DFT results

[r2SCAN] zirconium osmium silicide (ZrOsSi) [No. 62]: shear modulus G = 110 GPa, modulus of elasticity in tension = 283 GPa
[r2SCAN] tantalum aluminum germanide (TaAlGe) [No. 43]: shear modulus G = 101 GPa, modulus of elasticity in tension = 249 GPa
[r2SCAN] α-Mn3O4: shear modulus G = 48 GPa, modulus of elasticity in tension = 130 GPa
[r2SCAN] Ag24NiP23S24 [No. 8]: shear modulus G = 17 GPa, modulus of elasticity in tension = 46 GPa
[r2SCAN] calcium gallium selenide (CaGa2Se4) [No. 66]: shear modulus G = 21 GPa, modulus of elasticity in tension = 54 GPa
[r2SCAN] Heusler Ru2MnSi [Fm-3m]: shear modulus G = 144 GPa, modulus of elasticity in tension = 365 GPa
[PBEsol] AuTi5N4 [P63/mmc]: shear modulus G = 119 GPa, modulus of elasticity in tension = 306 GPa
[r²SCAN+U] MnB2O4 [No. 60]: shear modulus G = 32 GPa, modulus of elasticity in tension = 83 GPa
[LDA] zinc beryllium oxide (Zn15BeO16) [No. 8]: shear modulus G = 46 GPa, modulus of elasticity in tension = 127 GPa
[r²SCAN+D4] GaB15Se16 [No. 8]: shear modulus G = 35 GPa, modulus of elasticity in tension = 85 GPa
[r2SCAN] gadolinium gallium nitride (Gd3GaN) [No. 221]: shear modulus G = 61 GPa, modulus of elasticity in tension = 149 GPa
[r²SCAN+U+rVV10] vanadium oxide (VO) [No. 59]: shear modulus G = 107 GPa, modulus of elasticity in tension = 270 GPa
[r2SCAN] Nb8W [I4/mmm]: shear modulus G = 26 GPa, modulus of elasticity in tension = 75 GPa
[r²SCAN+rVV10] Hg2Sb2O7 [No. 227]: shear modulus G = 83 GPa, modulus of elasticity in tension = 215 GPa
[r²SCAN+rVV10] AgSbTe [No. 12]: shear modulus G = 16 GPa, modulus of elasticity in tension = 41 GPa
[r2SCAN] intermetallic Sr2Pt5Cu5 [No. 47]: shear modulus G = 63 GPa, modulus of elasticity in tension = 164 GPa